First-principles data

Ba4PIBr4 (space group Cm) by r2SCAN meta-GGA → density 4.097 g/cm³, mean distance to the nearest neighbour 3.266 Å, lattice constant a 20.49 Å, lattice constant b 4.871 Å, lattice constant c 8.926 Å, β of the conventional cell 110.9 °
Mg4SSe2Te (space group R3m) by r2SCAN meta-GGA → density 3.181 g/cm³, mean distance to the nearest neighbour 2.557 Å, lattice constant a 4.240 Å, lattice constant c 41.73 Å, mean distance from the Mg site to its 4 nearest neighbours 2.604 Å
Ag2Li4La (space group I4/mmm) by r2SCAN meta-GGA → density 4.687 g/cm³, mean distance to the nearest neighbour 2.742 Å, lattice constant a 6.888 Å, lattice constant c 5.710 Å, mean distance from the Li site to its 9 nearest neighbours 2.884 Å
TiIrCu (space group Cmcm) by r2SCAN meta-GGA → density 11.62 g/cm³, mean distance to the nearest neighbour 2.535 Å, lattice constant a 4.186 Å, lattice constant b 8.535 Å, lattice constant c 4.857 Å, mean distance from the Ti site to its 15 nearest neighbours 2.917 Å
AlNb (space group Cm) by r2SCAN meta-GGA → density 5.944 g/cm³, mean distance to the nearest neighbour 2.775 Å, lattice constant a 9.631 Å, lattice constant b 3.699 Å, lattice constant c 5.901 Å, β of the conventional cell 107.1 °
AlMn2Ge (space group I4mm) by r2SCAN meta-GGA (remark: doubtful: the cells may be in different spin or electronic states, so their differences needn't come from the stated change) → density 6.535 g/cm³, mean distance to the nearest neighbour 2.429 Å, lattice constant a 2.743 Å, lattice constant c 14.15 Å, mean distance from the Al site to its 10 nearest neighbours 2.646 Å
HfSeTe (space group P3m1) by rVV10 → density 7.456 g/cm³, mean distance to the nearest neighbour 2.776 Å, lattice constant a 3.900 Å, lattice constant c 6.511 Å, mean distance from the Hf site to its 6 nearest neighbours 2.813 Å
CuInSn (space group P63mc) by r2SCAN meta-GGA → density 7.618 g/cm³, mean distance to the nearest neighbour 2.692 Å, lattice constant a 4.372 Å, lattice constant c 7.823 Å, mean distance from the Cu site to its 7 nearest neighbours 2.722 Å